Y3Fe2Zn (space group P4/mmm) | HISS (remark: doubtful) | softest optical mode frequency at q = 0 (negative if unstable) 79.09 cm-1
ε-Ti2N (space group P4_2/mnm, No. 136), -2% biaxial strain parallel to (110) | DFT (PBEsol) | softest optical mode frequency at q = 0 (negative if unstable) 63.27 cm-1
Pt2Mo-type VNi2 (space group Immm) | PET-OMAD-S (machine-learned potential) | softest optical mode frequency at q = 0 (negative if unstable) 186.3 cm-1
β-AlNi, [110]–[001] shear strain: +3% | DFT (PBEsol) | softest optical mode frequency at q = 0 (negative if unstable) 283.4 cm-1
TiSTe (space group P3m1, No. 156) | rVV10 | softest optical mode frequency at q = 0 (negative if unstable) 19.77 cm-1
titanium silicide Ti3Si (space group I4/mmm, No. 139) | BEEF-vdW | softest optical mode frequency at q = 0 (negative if unstable) 178.4 cm-1
CsRbPdCl4 (space group Pmmm) | LC-ωPBE | softest optical mode frequency at q = 0 (negative if unstable) 53.26 cm-1
barium zirconium oxide Ba4Zr3O10 (space group I4/mmm, No. 139) | MACE-MPA-0 (machine-learned potential) | softest optical mode frequency at q = 0 (negative if unstable) 51.32 cm-1